First-principles data

We ran MACE-MPA-0+D3(BJ) (machine-learned potential) on Bi2Se2IBr (Pm) and found that its bulk modulus B is 24 GPa. When YAlN2 (P3m1) (+3% uniaxial strain along [1-100]) is calculated with DFT (PBEsol), the strain energy is 4.851 meV atom⁻¹ and the uniaxial stress σ (positive in tension) is 3.666 GPa. When NbZn (P4/mmm) is calculated with DFT (r2SCAN), the density of states N(E) averaged over approximately E_F ± 0.2 eV is 0.428 states/eV per atom, the average Fermi velocity is 6.400 10⁵ m/s, the ħω_p (directional average) is 5.777 eV, the ab-plane unscreened plasma frequency is 6.647 eV, the intraband plasma frequency ω_p (E ∥ c) is 3.428 eV and the orientationally averaged ρλ figure of merit is 10.40 10⁻¹⁶ Ω m². We ran GFN1-xTB (tight binding) on Ge3C (R3m) and found that its V/N is 18.6 Å^3/atom. We ran r²SCAN+rVV10 on GeBi2S4 (R-3m) and found that its length of lattice vector a is 3.958 Å, its lattice constant c is 37.58 Å, its crystal density is 6.046 g/cm3 and its avg. NN distance r_NN is 2.720 Å. We ran DFT (PBEsol) on double perovskite Ba2ScTaO6 (Fm-3m) and found that its low-frequency dielectric constant is 43.2. We ran mBJ on K2TlPO4 (I-42m) (remark: doubtful) and found that its hole effective mass (harmonic mean over directions) is 2.241 m_e. We ran DFT (r2SCAN) on V6Mo3ZnSn2 (Immm) (fixed V6Mo3Al2Zn cell) and found that its lowest zone-center optical phonon frequency (negative if imaginary) is -64.01 cm⁻¹. We ran PBEsol+DMFT on MoZnAl2 (I-4m2) and found that its max. long-lived d moment (PM state) is 0.047 Bohr magnetons, its instantaneous d-shell moment (maximum over sites) is 1.657 Bohr magnetons and its quasiparticle mass enhancement factor m*/m_b is 1.093. When zirconium germanate (Cmmm) ((001)-plane biaxial strain: +3%) is calculated with DFT (r2SCAN), the longest Zr–X distance (X = first-shell neighbor) is 2.195 Å and the strain component in the direction normal to (001) is -1.751 %. When SrAgSn (P63/mmc) is calculated with hybrid DFT (HSE06), the V/N is 27.9 Å^3/atom. When CdI2-type vanadium ditelluride ((0001)-plane biaxial strain: -3%) is calculated with r²SCAN+D3(BJ)+SOC, the net magnetic moment μ is 0.46 μB/atom.